Formula & Space group & Case & Method & Result \\
\hline
TiCo3Al2 & Cmmm, orthorhombic & Ti(Al)× center (site 3 of 3), supercell size: 36 atoms & DFT (r2SCAN) & density of states within about 0.4 eV of the Fermi energy 0.352 states/eV per atom; spin polarisation near the Fermi level 61.53 %; total magnetization of the cell 7.661 μ_B; max. atomic spin moment ms 0.808 μ_B \\
GaAl3N3P & Cm, monoclinic & - & MS-B86bl & density of states within about 0.4 eV of the Fermi energy 0.093 states/eV per atom \\
L12 TiIr3 & Pm-3m & - & WC & density of states within about 0.4 eV of the Fermi energy 0.739 states/eV per atom \\
NiAs-type AlP & P63/mmc & Si substituting for P, 2.78% Si & DFT (r2SCAN) & density of states within about 0.4 eV of the Fermi energy 0.172 states/eV per atom \\
La3Cu & Pnma, orthorhombic & Co(Cu) center, 25% Co doping & DFT-LDA & density of states within about 0.4 eV of the Fermi energy 1.319 states/eV per atom \\
ordered TaW0.5Mo0.5Se4 & P1, triclinic & V(Ta)× center (site 1 of 2), supercell size: 24 atoms & TM & density of states within about 0.4 eV of the Fermi energy 0.409 states/eV per atom \\
Ta4GaC3 & P63/mmc, hexagonal & N(C) center (site 1 of 2), 16.7% N doping & r2SCAN+SOC & density of states within about 0.4 eV of the Fermi energy 0.305 states/eV per atom \\
CaYRh4Ge4 & P4/mmm, tetragonal & Zr(Y) center, site fraction 1/4 & DFT (r2SCAN) & density of states within about 0.4 eV of the Fermi energy 0.400 states/eV per atom \\
Ba4GaO & Pmn21, orthorhombic & - & vdW-DF3-opt2 & density of states within about 0.4 eV of the Fermi energy 0.973 states/eV per atom \\
RhPt8 & I4/mmm, tetragonal & Pd(Pt) center (next to 11 Pt and 1 Rh), site fraction 1/24 & BEEF-vdW & density of states within about 0.4 eV of the Fermi energy 1.693 states/eV per atom \\
Ni6BSi2 & P31m, trigonal & - & DFT-LDA & density of states within about 0.4 eV of the Fermi energy 0.490 states/eV per atom \\
NbPt5Pd2 & I4/mmm & Mo substituting for Nb, 1 in 5 & optB86b-vdW & density of states within about 0.4 eV of the Fermi energy 0.961 states/eV per atom \\
Ti2WIn & P4/mmm, tetragonal & V(W)× center, supercell size: 32 atoms & DFT (r2SCAN) & density of states within about 0.4 eV of the Fermi energy 0.658 states/eV per atom \\
Ba2VO4 & P21/c & Br substituting for O (site 4 of 4), 1 in 16 & DFT (PBEsol) & density of states within about 0.4 eV of the Fermi energy 0.340 states/eV per atom; spin polarisation near the Fermi level 83.76 %; total magnetization of the cell 5 μ_B \\
Nb4ZnSnC2 & P-6m2, hexagonal & Zn(Sn)× center, supercell size: 32 atoms & r2SCAN+D3(BJ)-ATM & density of states within about 0.4 eV of the Fermi energy 0.438 states/eV per atom \\
ordered Hf0.25Zr0.75Bi & Pmmn, orthorhombic & Na(Hf) center, site fraction 1/4 & DFT (r2SCAN) & density of states within about 0.4 eV of the Fermi energy 0.534 states/eV per atom \\